DFT results

Mg14ZnGa [P-6m2], neutral H interstitial, 48-atom cell, from the pure elements | DFT-HSE06 (remark: doubtful: it includes the strain energy of another functional's geometry) | defect formation enthalpy ΔH<sub>f</sub>: 0.3 eV
ZrNiAuAl [P-6m2], neutral vacant zirconium site (VZr) (8-fold site), 32-atom cell, chemical potentials of the pure elements | r²SCAN+SOC (remark: doubtful: it includes the strain energy of another functional's geometry) | defect formation enthalpy ΔH<sub>f</sub>: 3.4 eV